Calculated properties

With LDA, we obtain for the 2H-GeSi (10-10) surface (H-capped slab of thickness 16.9 Å) an E_vac − E_CBM of 3.83 eV.
With PET-OMAD-S (machine-learned potential), we obtain for AlAsGa3P2Sb (space group Cm) a mixing energy relative to Ga3AlAs3Sb and Ga3AlP3Sb in the R3m structure of 1.393 meV/atom.